When SnWO4 [Pnna] is calculated with r²SCAN shifted to the HSE06 gap, the computed absorption onset relative to the band gap is 0.13 eV, the E_onset (direct absorption, α = 10/μm) is 2.82 eV, the direct absorption coefficient at 589 nm is 0.00 per μm and the maximum theoretical PV efficiency for a 0.5-micrometer-thick absorber (direct absorption only) is 14.0 %.

When CrSb2S4Br [C2/m] is calculated with r²SCAN+rVV10 shifted to the HSE06 gap, the computed absorption onset relative to the band gap is 0.37 eV, the E_onset (direct absorption, α = 10/μm) is 2.36 eV, the direct absorption coefficient at 589 nm is 3.4 per μm and the maximum theoretical PV efficiency for a 0.5-micrometer-thick absorber (direct absorption only) is 20.9 %.

We ran r²SCAN shifted to the HSE06 gap on tetragonal PrSF [P4/nmm, no. 129] (remark: 4f levels left out) and found that its computed absorption onset relative to the band gap is 0.49 eV, its E_onset (direct absorption, α = 10/μm) is 4.53 eV, its direct absorption coefficient at 589 nm is 0.00 per μm and its maximum theoretical PV efficiency for a 0.5-micrometer-thick absorber (direct absorption only) is 9.3 %.

We ran r²SCAN+U shifted to the HSE06 gap on monoclinic AgMnV2O7 [C2, no. 5] and found that its computed absorption onset relative to the band gap is 0.02 eV, its E_onset (direct absorption, α = 10/μm) is 2.18 eV, its direct absorption coefficient at 589 nm is 7.5 per μm and its maximum theoretical PV efficiency for a 0.5-micrometer-thick absorber (direct absorption only) is 23.4 %.

When SrRuO4Cl [P-1] is calculated with r²SCAN shifted to the HSE06 gap, the computed absorption onset relative to the band gap is 0.07 eV, the E_onset (direct absorption, α = 10/μm) is 3.15 eV, the direct absorption coefficient at 589 nm is 1.7 per μm and the maximum theoretical PV efficiency for a 0.5-micrometer-thick absorber (direct absorption only) is 17.9 %.

We ran r²SCAN shifted to the HSE06 gap with spin–orbit coupling on tetragonal Zn2PAt [I-42d, no. 122] and found that its computed absorption onset relative to the band gap is 0.10 eV, its E_onset (direct absorption, α = 10/μm) is 3.07 eV, its direct absorption coefficient at 589 nm is 2.7 per μm and its maximum theoretical PV efficiency for a 0.5-micrometer-thick absorber (direct absorption only) is 24.0 %.

When orthorhombic Fr2VI5 [Fmm2, no. 42] is calculated with r²SCAN+U+rVV10 shifted to the HSE06 gap, the computed absorption onset relative to the band gap is 0.31 eV, the E_onset (direct absorption, α = 10/μm) is 2.84 eV, the direct absorption coefficient at 589 nm is 0.080 per μm and the maximum theoretical PV efficiency for a 0.5-micrometer-thick absorber (direct absorption only) is 14.9 %.

We ran r²SCAN+rVV10 shifted to the HSE06 gap on orthorhombic Ra2PbSe3 [Immm, no. 71] and found that its computed absorption onset relative to the band gap is 0.00 eV, its E_onset (direct absorption, α = 10/μm) is 2.59 eV, its direct absorption coefficient at 589 nm is 0.00 per μm and its maximum theoretical PV efficiency for a 0.5-micrometer-thick absorber (direct absorption only) is 12.3 %.

We ran r²SCAN shifted to the HSE06 gap on monoclinic RbKTl2O2 [Cm, no. 8] and found that its computed absorption onset relative to the band gap is 0.66 eV, its E_onset (direct absorption, α = 10/μm) is 3.25 eV, its direct absorption coefficient at 589 nm is 0.00 per μm and its maximum theoretical PV efficiency for a 0.5-micrometer-thick absorber (direct absorption only) is 7.5 %.

When rhombohedral Cs6US6 [R-3, no. 148] is calculated with r²SCAN+rVV10 shifted to the HSE06 gap, the computed absorption onset relative to the band gap is 0.35 eV, the E_onset (direct absorption, α = 10/μm) is 2.81 eV, the direct absorption coefficient at 589 nm is 0.00 per μm and the maximum theoretical PV efficiency for a 0.5-micrometer-thick absorber (direct absorption only) is 7.5 %.

When monoclinic Zn3Ni4Sb2O12 [C2/c, no. 15] is calculated with r²SCAN+U shifted to the HSE06 gap, the computed absorption onset relative to the band gap is 1.20 eV, the E_onset (direct absorption, α = 10/μm) is 4.56 eV, the direct absorption coefficient at 589 nm is 0.00 per μm and the maximum theoretical PV efficiency for a 0.5-micrometer-thick absorber (direct absorption only) is 3.2 %.

We ran r²SCAN shifted to the HSE06 gap on monoclinic Li2UV2S6 [C2/m, no. 12] and found that its computed absorption onset relative to the band gap is 0.12 eV and its E_onset (direct absorption, α = 10/μm) is 1.14 eV.

When monoclinic Rb2CaHfTe4 [P2/m, no. 10] is calculated with r²SCAN+rVV10 shifted to the HSE06 gap, the computed absorption onset relative to the band gap is 0.10 eV, the E_onset (direct absorption, α = 10/μm) is 2.45 eV, the direct absorption coefficient at 589 nm is 0.94 per μm and the maximum theoretical PV efficiency for a 0.5-micrometer-thick absorber (direct absorption only) is 24.6 %.

When Bi4Sb2S9 [C2/c] is calculated with r²SCAN shifted to the HSE06 gap with spin–orbit coupling, the computed absorption onset relative to the band gap is 0.25 eV, the E_onset (direct absorption, α = 10/μm) is 2.04 eV, the direct absorption coefficient at 589 nm is 14 per μm and the maximum theoretical PV efficiency for a 0.5-micrometer-thick absorber (direct absorption only) is 21.1 %.

We ran r²SCAN+U+rVV10 shifted to the HSE06 gap on trigonal RbSnVBr6 [P312, no. 149] and found that its computed absorption onset relative to the band gap is 0.02 eV, its E_onset (direct absorption, α = 10/μm) is 1.22 eV, its direct absorption coefficient at 589 nm is 0.00 per μm and its maximum theoretical PV efficiency for a 0.5-micrometer-thick absorber (direct absorption only) is 15.8 %.

When hexagonal K6MoP4 [P63mc, no. 186] is calculated with r²SCAN+rVV10 shifted to the HSE06 gap, the computed absorption onset relative to the band gap is 0.14 eV, the E_onset (direct absorption, α = 10/μm) is 1.96 eV, the direct absorption coefficient at 589 nm is 36 per μm and the maximum theoretical PV efficiency for a 0.5-micrometer-thick absorber (direct absorption only) is 27.0 %.